First-principles data

- gaseous ZrOBr, name: bromooxozirconium: G0W0@ωB97X-D3(BJ)//ωB97X-D3(BJ) (remark: not checked against measurements) IE of occupied level 1, numbered from the top with degenerate levels merged 7.2 eV, IE of occupied level 2, numbered from the top with degenerate levels merged 10.4 eV, IE of occupied level 3, numbered from the top with degenerate levels merged 10.7 eV, IE of occupied level 4, numbered from the top with degenerate levels merged 11.3 eV, IE of occupied level 5, numbered from the top with degenerate levels merged 11.7 eV, IE of occupied level 6, numbered from the top with degenerate levels merged 12.1 eV
- gaseous MgCp, name: (cyclopentadienyl)magnesium: G0W0@ωB97X-D3(BJ)//ωB97X-D3(BJ) (remark: not checked against measurements) IE of occupied level 1, numbered from the top with degenerate levels merged 6.9 eV, IE of occupied level 2, numbered from the top with degenerate levels merged 8.8 eV, IE of occupied level 3, numbered from the top with degenerate levels merged 13.0 eV, IE of occupied level 4, numbered from the top with degenerate levels merged 13.5 eV, IE of occupied level 5, numbered from the top with degenerate levels merged 13.7 eV, IE of occupied level 6, numbered from the top with degenerate levels merged 17.5 eV